Calculations on Mn on Ge's site in rutile GeO2 (space group P42/mnm) (charge 0, spin 3/2, about D2h symmetry, nucleus: O with 2 Ge at 1.88 Å and 1 Mn at 1.91 Å, 1.91 Å from the atom with the most spin, mean of 2 alike) with r2SCAN on HSE06 geometries (remark: in a test radical the isotropic part was over 25% off the all-electron value) yield an isotropic ¹⁷O HFCC of 0.70 MHz and an anisotropic ¹⁷O hyperfine coupling constant b (A∥ = a + 2b) of 1.86 MHz.
Calculations on the Ni-P complex formed by replacing two Cu atoms with one Ni and one P in Cu (space group #225) (108-site supercell, pair separation 3.61 Å, lattice-site separation 3.57 Å, 4 common host neighbors) with r2SCAN yield a local magnetic moment on Ni of 0.00 Bohr magnetons and a local magnetic moment on P of 0.00 Bohr magnetons.
Calculations on Nb substituting for W next to Cl substituting for S in free-standing single-layer 2H-WS2 with r2SCAN+rVV10 (remark: a lower bound, as the guest's own compounds aren't counted; not checked against measurements) yield a formation energy in the neutral charge state (W-rich, bcc Nb and Cl2 gas as the Nb and Cl reservoirs) of -2.46 eV and a formation energy in the neutral charge state (S-rich, bcc Nb and Cl2 gas as the Nb and Cl reservoirs) of -3.73 eV.
Calculations on the O_C-V_C associate in diamond (C) (charge +1, spin 1/2, about Cs symmetry, nucleus: C with 3 C at 1.49 to 1.51 Å, 2.66 Å from the atom with the most spin) with PBEsol on HSE06 geometries (remark: may be spin-contaminated) yield an A_iso(¹³C) of -38.4 MHz, a ¹³C anisotropic hyperfine parameter b (A∥ = a + 2b) of -15.0 MHz and a Voronoi atomic spin population ρ of -0.141 electrons.
Calculations on an O vacancy near the interface of amorphous SiO2 on amorphous InGaZnO4 (model 2) (1.8 Å into the amorphous SiO2 from interface 1, total charge 0, reaction: among the atoms of Si-Si + H2S, a step that breaks In-O, In-O, In-O, Zn-O, O-H and Si-S and forms In-O, In-O, In-O, In-S, Zn-S, Zn-O and Si-H) with r2SCAN (remark: one path at one site in one model; a more direct path may be much lower; may include a change elsewhere in the stack; only one step of a longer route, starting from an intermediate; only H's modes are counted; not checked against measurements) yield a zero-point energy of the transition state minus that of the reactant state, with hydrogen of -0.142 eV, a zero-point correction to the forward migration or reaction barrier for ²H of -0.101 eV, a zero-point shift of the backward barrier, protium of -0.094 eV, a zero-point contribution to the barrier of the back reaction with deuterium of -0.066 eV, a zero-point energy contribution to ΔE of reaction, with hydrogen of -0.049 eV and a reaction-energy shift from zero-point motion for ²H of -0.035 eV.
With r2SCAN, we obtain for Cl solute at the CSL-matched Cu(111)‖Mo(110) interface (solute substituted into the most open Cu site, one per 1.11 nm², 10:8 surface cells matched, rotation angle 5.3°, Mo strains 0.3% and -1.7%) (remark: not checked against measurements; an idealized interface, with no sites tried inside the Mo) an E_seg vs. substitutional solute in bulk Cu (E_seg < 0: segregation favored) of -0.38 eV.
With optB88-vdW//rev-vdW-DF2, we obtain for the reaction HfF4(g) + 3 SiH3CH3(g) → HfSi(s) + 2 SiF2(g) + 3 H2(g) + 3 CH4(g) (remark: this method missed its lab check, putting depositions too far uphill) an electronic contribution to the reaction energy of 1.95 eV, a Gibbs free energy of reaction at 200 °C and 1 bar partial pressure of each gas of -0.23 eV, a Gibbs free energy of reaction at 300 °C and 1 bar partial pressure of each gas of -0.67 eV and a Gibbs free energy of reaction at 400 °C and 1 bar partial pressure of each gas of -1.12 eV.
Calculations on the gas-phase reaction BHCl2 + H2 → BH2Cl + HCl with PBE0-D3(BJ)//ωB97X-D3(BJ) (remark: the same calculation in ωB97M-V missed its lab check on activation energies) yield a 298 K activation enthalpy for the singlet channel measured from the separated-reactant asymptote of 123.0 kJ mol⁻¹.